First-principles data

formula & symmetry & case & functional & result \\
\hline
HfV$_{2}$Ta$_{6}$C$_{6}$ & Immm, #71 & -1.2% (010) biaxial strain & r2SCAN & volume 12.4 Å³ per atom \\
ordered In$_{0.5}$Ga$_{0.5}$P & P3m1, #156 & -4.5% (0001) biaxial strain & GFN1-xTB (tight binding) & energy relative to the unstrained cell 46.34 meV/atom; mean in-plane stress, positive in tension -7.191 GPa \\
Na$_{2}$MnF$_{6}$ & P$\bar{3}$1m, #162 & AFM, alternating (11$\bar{2}$0) planes & PBEsol+SOC & largest spin moment on one atom 2.686 μB; largest orbital moment on one atom, in size 0.024 μB \\
Sc$_{4}$PdPt$_{3}$ & R$\bar{3}$m, #166 & - & PBEsol & density of states within about 0.2 eV of the Fermi level 0.636 states/eV per atom \\